r2SCAN ΔSCF on r2SCAN+rVV10 geometries gives a surface Ga atom (bonded to 3 As, and to Cl of the adsorbate; 0.4 Å below the adsorbate-free surface's top heavy atom) beside intact adsorbed AlMe2Cl on pristine GaAs (110) facet (adsorbed at an areal density of 0.74/nm²) (remark: its lab check passed, but had no case like this) a binding energy offset of the gallium 2p3/2 photoemission peak from the substrate's own peak of 0.14 eV, a Ga 2p3/2 initial-state shift vs. the substrate line of -0.17 eV and a core-hole screening contribution to the Ga 2p3/2 BE shift relative to the substrate signal of 0.31 eV.

r2SCAN on r2SCAN+rVV10 geometries gives the reaction S-S + HCl → S-Cl + H-S of one molecule with one S-S bond in amorphous GeS2 (at one 2.05 Å bond picked for a low transition state, with the attacked S bonded to 1 S and 1 Ge, and the leaving S to 1 S and 1 Ge at an angle of 100° to the bond) (remark: the same calculation in r2SCAN+rVV10 missed its lab check on reaction energies; a learned potential made the glass; the attacked bond doesn't fully break) a reaction energy ΔE referenced to the isolated molecule and the bare glass, negative if favorable of 1.22 eV.

HSE06 hybrid DFT predicts that N on O's site next to N on O's site in theta-Al2O3 (space group C2/m) (charge -1, spin 1/2, on the O site with 3 Al at a mean 1.79 Å and the O site with 3 Al at a mean 1.79 Å, about C2h symmetry, nucleus: O with 3 Al at 1.74 to 1.87 Å, 2.94 Å from the atom with the most spin, mean of 4 alike) (remark: this charge is never the stable one) has a Fermi contact hyperfine coupling a_iso of ¹⁷O of 0.82 MHz, a ¹⁷O anisotropic HFCC A_aniso (A∥ = A_iso + 2A_aniso) of -0.14 MHz, an e²qQ/h for ¹⁷O of 3.91 MHz, an asymmetry of the EFG tensor of 0.43 and a local spin population from Voronoi analysis of -0.001 electrons.

PBEsol on HSE06 geometries gives the complex formed by a Sn-for-Hf substitution and a Sn-for-Hf substitution in baddeleyite-type HfO2 (charge -1, spin 1/2, about C1 symmetry, nucleus: Sn with 6 O at 2.06 to 2.43 Å, part of the defect and with the most spin) (remark: this charge is never the stable one; the isotropic part lacks core polarization) an isotropic component of the tin-119 hyperfine tensor of -21643 MHz and an anisotropic ¹¹⁹Sn hyperfine coupling constant b (A∥ = a + 2b) of -61.8 MHz.

r2SCAN meta-GGA predicts that an H on metal at interstitial H (charge -1) in In-Zn-O in the amorphous phase (In:Zn at. ratio 5:1) (remark: such values missed their lab check, which had only other elements; a learned potential made the glass; some sites aren't minima in HSE06; some sites include a lasting rearrangement of the glass; most sites probably have a lower form) has a mean absolute value of C_Q(H-2) over the 4 sites bonded to 1 In plus 1 Zn of 0.052 MHz.

TASK on r2SCAN geometries gives a 3C-SiC crystal (F-43m) with 1.5×10²¹ sulfur atoms per cubic centimeter incorporated on 3.12% of its silicon sites (neutral dopant in a 3m configuration, repeated periodically, cell clamped at the dopant-free r2SCAN lattice, SO coupling ignored) (remark: not checked against measurements; the conduction band edge is ill-defined) an energy shift on doping of the lowest component of the split conduction band minimum of -1.036 eV, a CB-edge spectral weight in the lowest split level of 12 %, a conduction band edge shift ΔE_c on doping (second-lowest split level) of 0.045 eV, a spectral weight carried by the second-lowest level arising from the conduction-band-edge splitting of 66 %, a doping-induced conduction band edge shift ΔE_c for the third split level from the bottom of 0.480 eV and a spectral weight of the third-lowest level of the split bottom of the conduction band of 10 %.

r2SCAN on rescaled RPBE geometries gives interstitial F in Co (space group P63/mmc) (ferromagnetic, under 1 bar each of HF and H2, if no compound forms) (remark: not checked against measurements; this functional tends to overestimate metals' moments) a log₁₀ solubility of F (F/host atomic ratio) at 100 °C of -55.0, a log₁₀ solubility of F (F/host atomic ratio) at 400 °C of -32.4 and a log₁₀ solubility of F (F/host atomic ratio) at 800 °C of -21.9.

ωB97M-V/C-PCM//B3LYP-D4 predicts that Hf–N bond scission by HCl(aq) in the HfF3-NH2 cluster model of an oxidized Hf nitride surface (with 3 extra waters treated explicitly, 1 mol L⁻¹ preassembled etchant, metal first coordinates the incoming group) (remark: this method missed its lab check; the change with temperature is unreliable; the metal has fewer neighbors than in many solids, so may react far more easily than its film; the metal may hold too few waters; ωB97M-V's barriers on metals are below measured ones) has a per-bond log10 TST rate (rate in s⁻¹) for 1 M preassociated etchant at T = 80 °C of 7.0.

r2SCAN+rVV10 gives Sn(NMe2)4 adsorbed on hydroxylated wurtzite ZnO(0001), with 5.6 bridging OH per nm² (coverage 0.92 per nm², intact) (remark: the slab has an unscreened polarization field; a bond of the surface opens) a net Bader charge of the adsorbate of 0.05 e and a VL shift upon adsorption of 0.73 eV.

r2SCAN+rVV10 gives the Ru/o-Hf0.5Zr0.5O2/Ru stack in short circuit ((111)-oriented Pca2_1 film, (0001)-oriented metal) (6 cation planes thick, ordered alloy, hcp Ru strained to fit the film, abrupt single-domain model, polarization counted from cubic fluorite, polarized from bottom to top, with one added O atom just above cation plane 4 from the bottom (by its place in the cubic fluorite), one per 45 Å², neutral cell) (remark: not checked against measurements; the added atom left the layer that it was put in) a relaxed separation between the added O and the closest Ru of 1.97 Å, a distance from the added O to the nearest O (after relaxation) of 2.42 Å and a relaxed separation between the added O and the closest Hf of 1.99 Å.

r2SCAN+rVV10//rev-vdW-DF2 predicts that the reaction Ir(MeCp)(chd)* → Ir(cyclo[C(CH2)CHCHCHCH])(chd)* + H* on Ir(100) (chd: 1,3-cyclohexadiene) (remark: the same calculation in rev-vdW-DF2 missed its lab check) has a transition-state level on the energy profile, with the gas-phase reactant as zero of -4.48 eV.

rev-vdW-DF2 gives the reaction cyclo[CCCHCHCH]* → CCHCHCHC* on Al-terminated D023-ZrAl3(110) (remark: not checked against measurements) an energy of reaction with all species adsorbed separately of 0.64 eV.